Computed values

Ti₂CSb (space group R3̄m, no. 166), neutral V(Ti) defect, 28-atom cell
functional: PBEsol+U
density of states within about 0.4 eV of the Fermi energy: 0.680 states/eV per atom

Pd₂AgCu₃, (101) surface slab, about 8 Å thick ({310} on the underlying cubic axes), with Au for the outermost Cu
functional: DFT (LDA)
density of states within about 0.2 eV of the Fermi energy: 0.367 states/eV per atom

HfZr5N5 (space group P-1), Sn substituting for Zr (site 3 of 3), 1 in 15
functional: DFT (r2SCAN)
unit-cell parameter a: 4.623 angstrom
b: 5.614 angstrom
unit-cell parameter c: 6.449 angstrom
average of the 5 shortest interatomic distances from the doping site: 2.369 angstrom
volume change per atom: 0.305 %

Na₂B₂Se₇ (space group P1̄, no. 2), neutral V(Se) defect (site 2 of 4), 44-atom cell, from the pure elements
functional: DFT-PBEsol
formation enthalpy: 0.78 eV